Computed values

## spinel nickel germanate, temperature: 300
HSE results
4ph share of the total scattering rate of heat-carrying phonons at room temperature (HSE06 phonon BTE): 2.8 %
Λ$_{50}$ at room temperature (phonon BTE, HSE06): 178.7 nm

## Ni5Al6O14 in C2/m, temperature: 300
HSE results
4ph share of the total scattering rate of heat-carrying phonons at room temperature (HSE06 phonon BTE): 4.0 %
Λ$_{50}$ at room temperature (phonon BTE, HSE06): 58.7 nm

## VF2 in Pa-3, temperature: 300
HSE results
4ph share of the total scattering rate of heat-carrying phonons at room temperature (HSE06 phonon BTE): 6.3 %
Λ$_{50}$ at room temperature (phonon BTE, HSE06): 25.4 nm

## InV$_{7}$O$_{18}$ in P1, temperature: 300
HSE results
4ph share of the total scattering rate of heat-carrying phonons at room temperature (HSE06 phonon BTE): 45.5 %
Λ$_{50}$ at room temperature (phonon BTE, HSE06): 4.0 nm